Calculated properties

amorphous WO3 with 4.1 OH per nm² (a model of tungsten's native oxide) versus methylated amorphous SiO2 (a model of SiOCH), with 2.8 Si-CH3 and 1.4 OH per nm², initial uptake of bis(ethylcyclopentadienyl)ruthenium after the inhibitor trimethoxy(propyl)silane (100 Pa; a layer with a one-molecule gap in each cell wherever it stays), precursor at 10 Pa by transition-state theory on r2SCAN+rVV10 (no better than guessing on published processes) (remark: this method missed its lab check on sticking probabilities; first steps on ideal surfaces, not a film's selectivity; one patch of a glass that a learned potential made; the slab may have a lower form; this approach missed its lab check on selectivity; uptake on SiOCH may be too high; uptake on oxidised W is rough) => decades of uptake selectivity, oxidised W over SiOCH, at 250 °C 9.8, decades of uptake selectivity, oxidised W over SiOCH, at 350 °C 8.2